First-principles data

| Crystal | Symmetry | Case | Functional | Remark | Result |
|---|---|---|---|---|---|
| MgMo$_{3}$S$_{4}$ | P$\bar{1}$ | P dopant on a S site (P$_\text{S}$), Wyckoff position 2i (0.29, 0.36, 0.64), at the chemical potential limit that most favours the defect | r2SCAN with HSE06 band edges | further charges may be stable | formation energy (E$_{F}$ = E$_{g}$/2) 1.12 eV |
| (010)-oriented Ba$_{2}$BiInS$_{5}$ surface | Cmc2$_{1}$ | terminated by S over S, from the bulk band edges | HSE06 | - | E$_{vac}$ − E$_{VBM}$ 6.3 eV |
| (112)-oriented D022 HfAl$_{3}$ surface | - | terminated by HfAl$_{3}$ over HfAl$_{3}$ | r2SCAN | - | work function Φ 4.1 eV |
| GeO | Pca2$_{1}$ | O vacancy (V$_\text{O}$) | r2SCAN+rVV10 with HSE06 band edges | further charges may be stable | (+/0) thermodynamic transition level above the valence band edge 0.30 eV; (+/0) thermodynamic transition level below the conduction band edge 2.41 eV; (0/2−) thermodynamic transition level above the valence band edge 1.73 eV; (0/2−) thermodynamic transition level below the conduction band edge 0.98 eV |
| Zn$_{0.375}$Mg$_{0.625}$GeP$_{2}$ | I$\bar{4}$2d | disordered solid solution | HSE06 | - | E$_{g}$ to the CB edge at the BZ-boundary k-point (0.5, 0.5, 0) 2.26 eV |
| Ge$_{0.875}$Cd$_{0.125}$Se | Pnma | disordered solid solution | r2SCAN+rVV10 | The cell didn't keep the structure that is given, since its atoms moved up to 1.0 Å from their sites, the atoms of one kind of site moved 0.71 Å together and it was strained by 10%, so its values are those of a distorted form | atomic volume 24 A^3/atom |
| (010)-oriented Sr$_{2}$InIrO$_{6}$ double perovskite surface | - | terminated by O over O and SrO, from the bulk band edges | HSE06 | - | E$_{vac}$ − E$_{VBM}$ 6.0 eV |
| Ag2ThI8 | C2/m | - | r2SCAN+rVV10 | - | electron affinity of an isolated layer 4.60 eV; layer thickness between outermost atomic planes 4.55 Å; layer-to-layer distance in the crystal 5.85 Å; shortest interatomic distance between layers 4.13 Å |
| (101)-oriented Ca$_{2}$In$_{9}$Ga surface | P4/mmm | terminated by Ga (out of InGa) over a half layer of In and CaIn | r2SCAN | - | work function Φ 3.7 eV |
| Ba$_{3}$SnP$_{3}$ | P2$_{1}$/c | excess electron self-trapped as a small polaron | r2SCAN+rVV10 | no self-trapped carrier was found | trapping energy 0.00 eV |
| orthorhombic ZnAs | - | Zn vacancy (V$_\text{Zn}$) | r2SCAN with HSE06 band edges | further charges may be stable | (0/−) thermodynamic transition level above the valence band edge 0.01 eV; (0/−) thermodynamic transition level below the conduction band edge 0.90 eV; (−/2−) thermodynamic transition level above the valence band edge 0.03 eV; (−/2−) thermodynamic transition level below the conduction band edge 0.87 eV |
| (30$\bar{1}$)-oriented LaY$_{3}$S$_{6}$ surface | P2$_{1}$/m | terminated by S over 2 S, from the bulk band edges | HSE06 | - | E$_{vac}$ − E$_{VBM}$ 6.6 eV |
| (110)-oriented beta-HfMo$_{2}$O$_{8}$ surface | C2/c | terminated by O over a half layer of Mo, O, O, 2 O and MoO | r2SCAN | - | filled surface-state level above E$_{v}$ 0.66 eV; mean tensile surface stress (τ$_{11}$ + τ$_{22}$)/2 -0.6 N/m |
| Li$_{4}$GeO$_{4}$ | Cmcm | Li-on-Ge antisite (Li$_\text{Ge}$), at the defect's most favorable μ limit | r2SCAN with HSE06 band edges | - | energy of formation for net charge -2 with the electron chemical potential at the VBM 9.37 eV; energy of formation for net charge -3 with the electron chemical potential at the VBM 14.29 eV |
| BaMgAsF | P4/nmm | K dopant on a Ba site (K$_\text{Ba}$) | DD-RSH-CAM | - | (0/−) thermodynamic transition level above the valence band edge 0.09 eV; (0/−) thermodynamic transition level below the conduction band edge 2.55 eV |
| Ga$_{2}$TeSe$_{4}$ | I4/m | interstitial H atom (H$_\text{i}$), at the defect's most favorable μ limit | r2SCAN+rVV10 with HSE06 band edges | - | formation energy (E$_{F}$ = E$_{g}$/2) 1.46 eV |
| La$_{0.476}$Nd$_{0.524}$AlO$_{3}$ | Pm$\bar{3}$m | disordered solid solution | r2SCAN | - | ΔH$_{mix}$ -0.9 meV/atom; interaction parameter of mixing Ω$_{mix}$ -0.019 eV per shared site; volumetric mass density 6.72 g/cm^3; relative excess volume V^E/V$_{Vegard}$ 0.3 % |
| SrAu2Ge2 | I4/mmm | (001) surface, ending in half a plane of Au over Ge | r2SCAN | - | mean tensile surface stress (τ$_{11}$ + τ$_{22}$)/2 0.2 N/m |
| CsRb2SiF7 | P4/mbm | neutral Cs vacancy, Cs-rich | r2SCAN | - | defect formation energy (no ionic relaxation) 6.25 eV |
| (0001)-oriented hcp Cd surface | P6$_{3}$/mmc | terminated by Cd over Cd | r2SCAN | - | mean tensile surface stress (τ$_{11}$ + τ$_{22}$)/2 0.6 N/m |
| Sr$_{2}$(CN$_{2}$)Cl$_{2}$ | C2/m | small hole polaron | r2SCAN | - | trapping energy 0.67 eV; height of the level above the top of the valence band 1.56 eV; lattice distortion energy 0.89 eV; activation energy for hopping 0.21 eV |
| massicot (PbO) | - | (201)-oriented surface, terminated by Pb over a half layer of O and Pb, from the bulk band edges | HSE06 | - | E$_{vac}$ − E$_{VBM}$ 5.5 eV |
| NdZn2 | Imma | (101) surface, ending in 2 Zn over Nd | r2SCAN | - | surface relaxation Δz of the outer Zn atoms (relative to the slab center, outward positive) -0.09 Å |
| (01$\bar{1}$)-oriented C$_{10}$H$_{18}$Cu$_{2}$N$_{4}$O$_{10}$ surface | P$\bar{1}$ | terminated by H (out of H$_{2}$O$_{2}$) over O (out of NHO), H, a half layer of H, H, N, NH (out of NHO), Cu, HO$_{2}$ (out of H$_{2}$O$_{2}$) and H, from the bulk band edges | HSE06 | - | E$_{vac}$ − E$_{VBM}$ 6.2 eV |
| (110)-oriented inverse trirutile Cr$_{2}$WO$_{6}$ surface | P4$_{2}$/mnm | terminated by 3 O over Cr$_{4}$W$_{2}$O$_{6}$ | r2SCAN+U | - | on-site magnetic moment μ of the outermost Cr atoms 2.27 μ_B |
| BeS$_{0.246}$Se$_{0.754}$ | F$\bar{4}$3m | disordered solid solution | r2SCAN | - | mean separation between nearest-neighbor beryllium and sulfur atoms 2.14 Å; mean separation between nearest-neighbor beryllium and selenium atoms 2.23 Å |
| InZrI$_{6}$ | C2 | - | r2SCAN+rVV10 | - | shortest interatomic distance between layers 4.13 Å |
| Lu5GaS9 | P-1 | Ga on Lu's site, site 2i at 0.04 0.19 0.46 | r2SCAN with HSE06 band edges | further charges may be stable | unpaired electron count at charge +2 0.00; unpaired electron count at charge 0 0.00; unpaired electron count at charge -1 1; unpaired electron count at charge -2 0.00 |
| (010)-oriented EuNi$_{5}$As$_{3}$ surface | Cmcm | terminated by 2 Ni over Eu | r2SCAN | - | on-site magnetic moment μ of the outermost Eu atoms 6.78 μ_B |
| BiSb$_{7}$Te$_{12}$ | C2/m | Sb vacancy (V$_\text{Sb}$), Wyckoff site 8j, x = 0.15, y = 0.38, z = 0.19, optimal growth conditions for forming the defect | r2SCAN+rVV10 with HSE06 band edges | - | formation energy (E$_{F}$ = E$_{g}$/2) -0.06 eV |
| Mg$_{2}$Al$_{2}$Se$_{5}$ | P$\bar{3}$m1 | native Se interstitial (Se$_\text{i}$) | r2SCAN+rVV10 with HSE06 band edges | - | unpaired electron count at charge +2 0.00; unpaired electron count at charge +1 1; unpaired electron count at charge 0 0.00; unpaired electron count at charge -1 1; unpaired electron count at charge -2 0.00 |
| Ba$_{3}$Sn$_{2}$P$_{4}$ | P2$_{1}$/c | Ge dopant on a P site (Ge$_\text{P}$), 4e site (0.47, 0.07, 0.28) | r2SCAN+rVV10 with HSE06 band edges | - | (+/0) thermodynamic transition level above the valence band edge 0.19 eV; (+/0) thermodynamic transition level below the conduction band edge 1.16 eV; (0/−) thermodynamic transition level above the valence band edge 0.63 eV; (0/−) thermodynamic transition level below the conduction band edge 0.71 eV |